Calculated properties

Formula  Symmetry  System  experiment  Method  Result
Li4Cd3ZnP4  P-43m  -  -  r2SCAN meta-GGA  crystal density 4.27 g/cm³; formation energy ΔEcp relative to the most competing phases 7 meV atom⁻¹; cohesion energy 2.63 eV per atom
RhGaGe  F-43m  -  -  DFT (PBEsol)  crystal density 8.12 g/cm³; density of states at the Fermi energy 0.55 per eV per atom
delta-AlO(OH)  Pmn21  -  density 3.533 g/cm³ (δ)  r2SCAN+rVV10  crystal density 3.56 g/cm³; formation energy ΔEcp relative to the most competing phases 22 meV atom⁻¹; cohesion energy 5.47 eV per atom
Ba6Ti5GeO18  Amm2  -  -  r2SCAN+rVV10  crystal density 6.23 g/cm³; formation energy ΔEcp relative to the most competing phases 19 meV atom⁻¹; cohesion energy 6.42 eV per atom
CsNaNi4As4  P4/mmm  -  -  r2SCAN meta-GGA  crystal density 5.84 g/cm³; formation energy ΔEcp relative to the most competing phases 18 meV atom⁻¹; cohesion energy 3.60 eV per atom; density of states at the Fermi energy 0.53 per eV per atom
NbWNO7  Imm2  -  -  r2SCAN+D4  crystal density 5.50 g/cm³; formation energy ΔEcp relative to the most competing phases 153 meV atom⁻¹
Zr6FeSe2  P-62m  -  -  r2SCAN meta-GGA  crystal density 7.21 g/cm³; formation energy ΔEcp relative to the most competing phases 42 meV atom⁻¹; cohesion energy 5.57 eV per atom; density of states at the Fermi energy 0.84 per eV per atom
TlSe-type TlInS2  -  -  -  r2SCAN+rVV10  crystal density 6.29 g/cm³; cohesion energy 3.47 eV per atom
Cs2SeI6  Fm-3m  -  -  r2SCAN+rVV10  crystal density 4.89 g/cm³; formation energy ΔEcp relative to the most competing phases -1 meV atom⁻¹; cohesion energy 2.29 eV per atom
La2O2Se  P-3m1  -  -  r2SCAN meta-GGA  crystal density 6.20 g/cm³; formation energy ΔEcp relative to the most competing phases -117 meV atom⁻¹; cohesion energy 6.61 eV per atom
LiSCN  C2/m  -  -  r2SCAN+rVV10  crystal density 1.80 g/cm³; cohesion energy 4.70 eV per atom
ZrVSi  P4/nmm  -  -  r2SCAN meta-GGA  crystal density 5.78 g/cm³; formation energy ΔEcp relative to the most competing phases -68 meV atom⁻¹; cohesion energy 5.82 eV per atom; density of states at the Fermi energy 0.42 per eV per atom
KNaTeS2  Cmc21  -  -  r2SCAN+rVV10  crystal density 3.20 g/cm³; formation energy ΔEcp relative to the most competing phases 49 meV atom⁻¹; cohesion energy 3.03 eV per atom
Cs2CaSiO4  Cmc21  -  -  r2SCAN meta-GGA  crystal density 4.00 g/cm³; cohesion energy 5.08 eV per atom
Tl2SrI4  I4/mmm  -  -  r2SCAN+rVV10  crystal density 6.04 g/cm³; formation energy ΔEcp relative to the most competing phases 58 meV atom⁻¹; cohesion energy 2.98 eV per atom
Th3Si3Br2  C2/m  -  -  r2SCAN+rVV10  crystal density 7.78 g/cm³; cohesion energy 5.63 eV per atom; density of states at the Fermi energy 0.41 per eV per atom
Cs3VSe4  Pnma  -  -  r2SCAN+rVV10  crystal density 4.30 g/cm³; formation energy ΔEcp relative to the most competing phases -71 meV atom⁻¹; cohesion energy 3.59 eV per atom
Pt2ZnAl3  Pn-3m  -  -  r2SCAN+rVV10  crystal density 8.73 g/cm³; formation energy ΔEcp relative to the most competing phases 100 meV atom⁻¹; cohesion energy 4.97 eV per atom; density of states at the Fermi energy 0.38 per eV per atom
SrAuTeF  P4/nmm  -  -  r2SCAN+rVV10  crystal density 8.19 g/cm³; formation energy ΔEcp relative to the most competing phases 96 meV atom⁻¹; cohesion energy 4.33 eV per atom
CsCl-type LiHg  Pm-3m  -  -  r2SCAN meta-GGA  crystal density 9.61 g/cm³; formation energy ΔEcp relative to the most competing phases -39 meV atom⁻¹; cohesion energy 1.40 eV per atom; density of states at the Fermi energy 0.29 per eV per atom
LiTi3O3  Pm-3m  treated as non-magnetic  -  r2SCAN meta-GGA  crystal density 4.67 g/cm³; cohesion energy 5.93 eV per atom; density of states at the Fermi energy 0.705 per eV per atom
H2B2P2O7  P21212  -  -  r2SCAN meta-GGA  crystal density 2.36 g/cm³; formation energy ΔEcp relative to the most competing phases 56 meV atom⁻¹; cohesion energy 5.34 eV per atom
LiBeB  Pnma  -  -  r2SCAN meta-GGA  crystal density 1.40 g/cm³; formation energy ΔEcp relative to the most competing phases 25 meV atom⁻¹; cohesion energy 3.99 eV per atom; density of states at the Fermi energy 0.11 per eV per atom
Ni2AsPo2  P63/mmc  -  -  r2SCAN+rVV10  crystal density 9.51 g/cm³; cohesion energy 3.71 eV per atom; density of states at the Fermi energy 0.57 per eV per atom
Li2CaHfF8  I-4  -  -  r2SCAN meta-GGA  crystal density 4.69 g/cm³; formation energy ΔEcp relative to the most competing phases -14 meV atom⁻¹; cohesion energy 5.41 eV per atom
AgSbP14  Pnma  -  -  r2SCAN meta-GGA  crystal density 3.08 g/cm³; formation energy ΔEcp relative to the most competing phases -16 meV atom⁻¹; cohesion energy 3.34 eV per atom
ZnI2  C222  -  ZnI2 (I41/acd): density 4.736 g/cm³ (298 K), cohesive energy 128.4 kcal/mol (298 K)  r2SCAN+rVV10  crystal density 4.91 g/cm³; cohesion energy 2.20 eV per atom
Li2ZnF4  Cmmm  -  -  rev-vdW-DF2  crystal density 3.47 g/cm³; formation energy ΔEcp relative to the most competing phases 61 meV atom⁻¹
SrPtH3  I4/mcm  -  -  r2SCAN meta-GGA  crystal density 8.07 g/cm³; formation energy ΔEcp relative to the most competing phases 39 meV atom⁻¹; cohesion energy 3.53 eV per atom; density of states at the Fermi energy 0.11 per eV per atom
SrCd4O5  I4/m  -  -  r2SCAN meta-GGA  crystal density 7.44 g/cm³; formation energy ΔEcp relative to the most competing phases 6 meV atom⁻¹; cohesion energy 3.63 eV per atom
AcBO3  Pnma  -  -  r2SCAN meta-GGA  crystal density 7.01 g/cm³; formation energy ΔEcp relative to the most competing phases -145 meV atom⁻¹; cohesion energy 7.01 eV per atom
SbSI  C2/m  -  SbSI (phase not stated): density 5.23 g/cm³  r2SCAN+D4  crystal density 4.70 g/cm³